First-principles data

Zr4VCN4 (P1), neutral Zr vacancy (site 1 of 4), 30-atom cell
functional: DFT (r2SCAN)
mean outward shift of the defect site's first shell of neighbours: 0.115 Å
largest shift of a host atom: 0.130 Å